{"compound": "Zr4Rh", "space_group": "I4/m", "method": "r²SCAN", "atomic volume [Å³ per atom]": 20.8}
{"compound": "AgRuF6", "space_group": "P-31c", "method": "r²SCAN", "atomic volume [Å³ per atom]": 14.7}